Simulation summary

Compound & Symmetry & System & Functional & Remark & Result \\
\hline
W lattice self-diffusion & - & - & RPBE & the same calculation in r2SCAN missed its lab check & migration barrier of the W vacancy 1.69 eV; migration barrier of the W self-interstitial 0.00 eV \\
intermediate of the gas-phase ligand exchange MnCp2 + AlH3 → MnHCp + AlH2Cp & - & sextet, with both the old and the new bonds & r2SCAN-D4//ωB97X-D3(BJ) & not checked against measurements; a ground state's spin is unsure & relative enthalpy at 298 K (vs. separated reactants) -109.1 kJ/mol \\
CHC(ads) → C2(ads) + H(ads) on NbSi2(10-12) (Si termination, Si precoverage 11.7 nm⁻²) & - & 1.53 nm² of surface per periodic cell & rev-vdW-DF2 & this method missed its lab check on clean surfaces' barriers; the surface itself rearranges; the layer has a lower arrangement that the search missed; the barrier may be too high, as the path starts above the reactants' lowest state; a lower path, on which other bonds change too, may exist & energy barrier for the surface reaction from the adsorbed initial state 1.96 eV \\
rutile GeO2 & P42/mnm & W migration by the interstitial mechanism, path: the lowest for long-range travel along one line, charge +3 & r2SCAN & a rival form or path lies close; not checked against measurements & migration volume ΔVm = ∂Em/∂P -2.4 Å^3 \\
3C-SiC & - & Ru-for-Si substitution (RuSi), spin magnetic moments of 1 and 0 μB in charge states +1 and 0, respectively & HSE06 & - & mass-weighted displacement ΔQ between charge states +1 and 0 0.48 amu^½ Å; peak atomic displacement for the +1/0 charge-state pair 0.03 Å \\
gas-phase Ir(hfac)(CO)2 + Si2H6 oxidative addition yielding Ir(SiH3)2(hfac)(CO)2 & - & hfac: hexafluoroacetylacetonate & ωB97X-D3(BJ) & - & charge on the iridium centre in the product by Hirshfeld partitioning 0.10 e \\
gallium zinc oxide (amorphous, 2 Ga per 1 Zn) & - & O atom (bonded to 1 Ga and 3 Zn; 2.41 Å from the defect) at an O vacancy with one H 2.3 Å away (charge -1; as H on metal; the missing O was bonded to 2 Ga and 1 Zn; the metals nearest to the vacant site are Zn at 1.2 Å, Ga at 1.7 Å, Ga at 2.5 Å, Ga at 3.0 Å and Ga at 3.1 Å) & HSE06 on r2SCAN geometries & such values missed their lab check; a learned potential made the glass; metals trap two of the electrons & ¹⁷O quadrupolar coupling constant C_Q -4.01 MHz \\
Ni(CO)4_ad on the NiSi(111) facet terminated by both Ni and Si and already bearing CO at a surface density of 6.9 nm⁻² & - & 1.16 nm² of surface per periodic cell & rev-vdW-DF2 & this method missed its lab check on clean surfaces; the surface itself rearranges & adsorption energy, with more negative values meaning stronger binding -0.43 eV \\
interstitial C near the interface of SiO2 on 4H-SiC(1-100) & - & 1.0 Å into the amorphous SiO2 from interface 2, bonded to 1 C + 1 O at charge +2, bonded to 1 C + 1 O + 1 Si at charge -2 & HSE06 & one site in one model; includes a wider rearrangement of the stack; the defect moves or rebonds away from this site; not converged with the cell's size; this method missed its lab check & thermodynamic charge-state transition energy (+2/0) measured from the valence band top of 4H-SiC 0.20 eV; EC − ε(+2/0) of 4H-SiC 2.94 eV; ε(+2/0) − E_VBM, a-SiO2 2.67 eV; (+2/0) charge transition level below the CBM of amorphous SiO2 4.80 eV \\
hydroxylated α-Al2O3 substrate, (0001) face, bridging OH site density 15.3 nm⁻² & - & reaction O-H* + Ni(acac)2 → O-Ni(acac)* + Hacac (first ligand exchange), cell cross-section 1.37 nm² parallel to the surface & RPBE//r2SCAN+rVV10 & not checked against measurements & energy of reaction between isolated reactants and isolated products 1.46 eV; overall reaction energy at the best site found, separated reactants to separated products 1.36 eV; product-complex energy relative to the separated reactants (products adsorbed, not yet desorbed) 1.80 eV; E_des of the gaseous product -0.34 eV \\
freestanding (001)-oriented HfO2 thin film 6 cation layers thick, cut from the ferroelectric orthorhombic Pca2_1 phase & - & polar c axis, 2 HF adsorbed on each surface per 26 Å² cell, surfaces labeled by the as-cut polarization & PBEsol on r2SCAN+rVV10 geometries & not checked against measurements; the film left that phase as it relaxed, and what it became depends on the search; sensitive to the arrangement of H & vacuum level offset ΔE_vac (positive polar face minus negative polar face) 0.00 eV \\
HF2⁻-induced cleavage of the In-O bond in the In(OH)2(H2O)-OSn(OH)3 cluster model of an In, Ga, Zn or Sn oxide (e.g. IGZO or ITO), in aqueous solution & - & 3 additional explicit water molecules, 1 M etchant, alternative to the lowest pathway found, incoming group binds to the metal first & ωB97M-V/C-PCM//B3LYP-D4 & this method missed its lab check; the metal has fewer neighbors than in many solids, so may react far more easily than its film; the metal may hold too few waters; ωB97M-V's barriers on metals are below measured ones; forms with a further bridge, which can be much lower, were left out & ΔG‡ at 25 °C (maximum rise in G from the reactants or any prior minimum) 63.6 kJ/mol \\